NbSeTe in P-6m2, P-6m2 order with 30% unlike pairs | r²SCAN+rVV10 (remark: doubtful) | near-Fermi-level density of states (DOS, window half-width ≈ 0.4 eV) 0.787 states/eV per atom